First-principles data

We ran r2SCAN on NiPd5Cu2 [Pbam] and found that its magnetic moment at the Ni site is 1.17 μ_B.
We ran r2SCAN on Co6NiRh [#38] and found that its magnetic moment at the Ni site is 0.83 μ_B and its magnetic moment at the Rh site is 0.88 μ_B.
We ran r2SCAN on Pd5Pt2Ag2 [#2] and found that its magnetic moment at the Pt site is 0.30 μ_B.
When Mn2FeGaO6 [#1] is calculated with r2SCAN+U, the magnetic moment at the Fe site is -3.90 μ_B.
When Cs2PaU3O12 [R-3m] is calculated with r2SCAN, the magnetic moment at the U site is 0.30 μ_B.
When Mn2CrGeS6 [#146] is calculated with r2SCAN, the magnetic moment at the Cr site is 2.70 μ_B and the magnetic moment at the Ge site is -0.06 μ_B.
When Ti2Nb2In [#12] is calculated with r2SCAN, the magnetic moment at the Ti site is 0.89 μ_B, the magnetic moment at the Nb site is -0.05 μ_B and the magnetic moment at the In site is -0.03 μ_B.
We ran r2SCAN on FeCoNi3 [#63] and found that its magnetic moment at the Fe site is 3.07 μ_B and its magnetic moment at the Co site is 1.97 μ_B.
When C8H16Br2CuN8O2 [#14] is calculated with r2SCAN+rVV10, the magnetic moment at the Cu site is 0.58 μ_B and the magnetic moment at the Br site is 0.10 μ_B.
We ran r2SCAN+U on Na2MnU2(C2O4)6·4H2O [#2] and found that its magnetic moment at the Mn site is 4.29 μ_B and its magnetic moment at the U site is 1.74 μ_B.
When Cs3CoBr5 [I4/mcm] is calculated with r2SCAN+U+rVV10, the magnetic moment at the Co site is 2.59 μ_B.
When Mn2HfS4 [#91] is calculated with r2SCAN, the magnetic moment at the Hf site is -0.03 μ_B.
When CrB6H16 [P-1] is calculated with r2SCAN+rVV10, the magnetic moment at the Cr site is 2.77 μ_B.
We ran r2SCAN+U on Ca2FeAl2Si4BO16 [P-1] and found that its magnetic moment at the Fe site is 3.95 μ_B.
We ran r2SCAN on U2N3 [P-3m1] and found that its magnetic moment at the U site is 1.25 μ_B.
We ran r2SCAN+rVV10 on C18H22CoN4O16 [#2] and found that its magnetic moment at the Co site is 2.58 μ_B.